Simulation summary

crystal & system & method & remark & transition level below conduction band (+1/-1, between each charge's most stable site, counting only the hydride at -1) [eV] & transition level below conduction band (+1/-1, between each charge's most stable site) [eV] \\
\hline
interstitial H in amorphous InGaZnO4 of low density (5.24 g/cm³) & 168-atom sample no. 5 & DD-PBE0 & a learned potential made the glass; not checked against measurements & -0.20 & 0.11 \\